gaseous AsH2(NHMe)
functional: PBE0-D3(BJ)
shortest As-H distance (centre to ligand): 1.522 Å
longest As-H distance (centre to ligand): 1.539 Å
As-N distance (centre to ligand): 1.844 Å
intrinsic atomic orbital charge on the central As: 0.37 e
Bader charge on the central As: 1.05 e

gaseous AsH2(NiPr2)
functional: PBE0-D3(BJ)
shortest As-H distance (centre to ligand): 1.522 Å
longest As-H distance (centre to ligand): 1.538 Å
As-N distance (centre to ligand): 1.841 Å
intrinsic atomic orbital charge on the central As: 0.35 e
Bader charge on the central As: 1.06 e

gaseous AsH2(NH2), name: aminoarsine
functional: ωB97X-D3(BJ)
shortest As-H distance (center to ligand): 1.518 Å
longest As-H distance (center to ligand): 1.529 Å
As-N distance: 1.851 Å
H-As-H angle: 92 degrees
smallest H-As-N angle: 96 degrees
largest H-As-N angle: 101 degrees

gaseous AsH2(NEtMe)
functional: PBE0-D3(BJ)
shortest As-H distance (centre to ligand): 1.522 Å
longest As-H distance (centre to ligand): 1.540 Å
As-N distance (centre to ligand): 1.847 Å
intrinsic atomic orbital charge on the central As: 0.35 e
Bader charge on the central As: 1.05 e